Simulation summary

At the PW6B95-D3(BJ)//ωB97X-D3(BJ) level, the gas-phase ligand exchange Cu(P(CH3)3)(acac) + AlH3 → CuH(P(CH3)3) + AlH2(acac) (acac: acetylacetonate) (remark: not checked against measurements) shows an enthalpy change from reactants to products at 298 K of -140.0 kJ/mol.
According to DD-PBE0 on HSE06 geometries, As on Al's site in α-Al2O3 in R-3c (charge +1, spin 1/2, about C3 symmetry, nucleus: O with 3 Al at 1.89 to 2.02 Å and 1 As at 2.00 Å, 2.0 Å from the atom with the most spin, mean of 3 alike) (remark: this charge is never the stable one; the sign means little, as η is near 1) has a ¹⁷O C_Q of 3.20 MHz.
At the r2SCAN level, one O atom captured by the Al monovacancy in CuAl2 in I4/mcm, No. 140 (O coordinated by 3 Al, vacancy formation energy included, O from H2O releasing H2, removed Al referenced to elemental Al) (remark: not checked against measurements) shows an E_sol (no ZPE) of -0.48 eV and a solution energy E_sol including zero-point energy of -0.70 eV.
According to PBEsol on r2SCAN+rVV10 geometries, TiO2:Ga,Ta (rutile, 3 Ga_Ti + 3 Ta_Ti in 8 f.u.) (single SQS, zero stress, space group Imm2, ideal rutile axes with a ≤ b) (remark: not checked against measurements) has an average a-axis dynamical effective charge of tantalum of 6.79 e, an avg. Ta Born effective charge (BEC, bb component) of 6.79 e, a mean tantalum Born dynamical charge along c of 7.33 e, an average a-axis dynamical effective charge of oxygen of -2.67 e, an avg. O Born effective charge (BEC, bb component) of -2.67 e and a mean oxygen Born dynamical charge along c of -2.90 e.